First-principles data

- Fe2AlGe (iron aluminum germanide) [P4/mmm, No. 123], (1 1 1) facet, outermost layer Fe2AlGe, subsurface Fe2AlGe: DFT-r2SCAN surface energy 1.01 J/m²